Calculated properties

crystal & space group & theory & result \\
\hline
BaSr2As4 & Fdd2 & r²SCAN+rVV10 & hole eff. mass (a direction) 1.2 m₀; hole effective mass along [001] 1.8 m₀; b-axis hole effective mass 5.8 m₀ \\
Ba$_2$Zr$_3$O$_8$ & C2/m & DFT-r2SCAN & hole mass 26° off the bc-plane normal 2.3 m₀; b-axis hole effective mass 3.0 m₀; m* of holes at 26° from the c-axis 11 m₀ \\
lanthanum zirconate & C2/m & DFT-r2SCAN & m* of holes at 39° from the c-axis 1.1 m₀; b-axis hole effective mass 3.1 m₀; hole mass 39° off the bc-plane normal 8.7 m₀ \\
C$_8$H$_5$NO$_5$ & P2$_1$/c & r²SCAN+rVV10 & hole effective mass along [001] 3.1 m₀; b-axis hole effective mass 24 m₀ \\
C18H10BrFNNiS10 & P1 & r²SCAN+rVV10 & m$_h$* at 5° from [01$\bar{1}$] 7.2 m₀ \\
Fr2Li3GaO4 & Ibam & DFT-r2SCAN & hole effective mass along [001] 3.6 m₀; b-axis hole effective mass 5.8 m₀; hole eff. mass (a direction) 6.1 m₀ \\
AuGe(PO4)2 & C2/m & DFT-r2SCAN & m$_h$* at 9° from [101] 2.1 m₀; b-axis hole effective mass 4.8 m₀; m$_h$* at 2° from [10$\bar{1}$] 5.4 m₀ \\
HoP$_3$O$_9$ & Cc & DFT-r2SCAN & m* of holes at 7° from the c-axis 4.6 m₀; hole mass 7° off the bc-plane normal 8.1 m₀; b-axis hole effective mass 21 m₀ \\
C$_{10}$H$_{14}$Cl$_2$N$_8$O$_3$ & P$\bar{1}$ & r²SCAN+rVV10 & m$_h$* at 10° from [1$\bar{1}$0] 4.3 m₀; m$_h$* (17° from c*) 10 m₀ \\
LiPtIO$_6$ & P$\bar{3}$1c & DFT-r2SCAN & m$_h$* (ab plane) 3.3 m₀; hole effective mass along [001] 3.2 m₀ \\
SrReO3 & C2/m & DFT-r2SCAN & m* of holes at 5° from the c-axis 1.6 m₀; b-axis hole effective mass 2.4 m₀; hole mass 5° off the bc-plane normal 17 m₀ \\
TlBeSbCl6 & P3 & r²SCAN+rVV10 & m$_h$* (ab plane) 7.7 m₀; hole effective mass along [001] 4.2 m₀ \\